Crystal  Symmetry  System  Theory  Full width at half-maximum (FWHM) of the defect-related PL band at 300 K [eV]  Defect electron-phonon coupling strength (Huang-Rhys S)
Sr4Ti3O10  I4/mmm  N on O's site  the study of a defect (r2SCAN, along one configuration coordinate)  0.71  18.4
ordered Hg0.25Cd0.75S  P-43m  Ag incorporated on the Cd sublattice  the study of a defect (r2SCAN+rVV10, along one configuration coordinate)  0.27  7.6
anorpiment (As2S3)  P-1  Pd on As's site  the study of a defect (r2SCAN+rVV10, along one configuration coordinate)  0.32  13.3
Cd2Mg2Se3Te  C2  Na incorporated on the Cd sublattice  the study of a defect (r2SCAN+rVV10, along one configuration coordinate)  0.37  19.6
baddeleyite (zirconium(IV) oxide)  -  Ti incorporated on the Zr sublattice  the study of a defect (r2SCAN, along one configuration coordinate)  0.63  11.7
ordered Cd0.8Zn0.2S  R3m  Si incorporated on the S sublattice  the study of a defect (r2SCAN, along one configuration coordinate)  0.45  29.7
Se2TeZn3  Cc  Cu incorporated on the Zn sublattice  the study of a defect (r2SCAN+rVV10, along one configuration coordinate)  0.22  8.3
Ag2HgSiTe2Se2  C2  V on Si's site  the study of a defect (r2SCAN+rVV10, along one configuration coordinate)  0.24  10.2